- aqueous oxidation of the Si-As bond of SiF3-AsH2 (a cluster model of arsenic-doped silicon) by H2O2, multistep oxidation in 1 M etchant with 3 extra explicit solvent waters: ωB97M-V/C-PCM//B3LYP-D4 (remark: this method missed its lab check; the change with temperature is unreliable) log10 of the Eyring rate per bond in s⁻¹ (80 °C, 1 mol/L of etchant) 0.0
- the aqueous cleavage of the Si-O bond of SiF3-OSi(OH)3 (a cluster model of SiO2) by F⁻, 4 further explicit waters, etchant at 1 mol/L, associative path: PBE0-D3(BJ)/SMD//B3LYP-D4 (remark: this method missed its lab check; the change with temperature is unreliable) log10 of the Eyring rate per bond in s⁻¹ (80 °C, 1 mol/L of etchant) 6.0
- aqueous-phase H3PO4 attack that cleaves the Ti–O bond of the Ti-silicate model cluster Ti(OH)3-OSi(OH)3, 3 added explicit waters, c(etchant) = 1 mol/L, via initial addition of the new group to the metal: ωB97M-V/C-PCM//B3LYP-D4 (remark: this method missed its lab check; the change with temperature is unreliable; the metal has fewer neighbors than in many solids, so may react far more easily than its film; the metal may hold too few waters; ωB97M-V's barriers on metals are below measured ones; forms with a further bridge, which can be much lower, were left out) log10 of the Eyring rate per bond in s⁻¹ (80 °C, 1 mol/L of etchant) 5.4
- HO2⁻-mediated cleavage of the Si-N bond of the silicon nitride cluster model Si(NH2)2F-N(SiH3)2 in water, the O-O bond of HO2⁻ staying intact, 3 extra explicit H2O, [etchant] = 1 M, associative pathway: r²SCAN-D4/SMD//B3LYP-D4 (remark: this method missed its lab check; the change with temperature is unreliable; probably overstates the barrier, as another protonated group would leave first; ωB97M-V's Si-N barriers are far below those from measured etch rates) log10 of the Eyring rate per bond in s⁻¹ (80 °C, 1 mol/L of etchant) 2.0